First-principles data

According to PBEsol, SnSi2 (P3m1) has a cell volume per atom of 24.5 Å3/atom.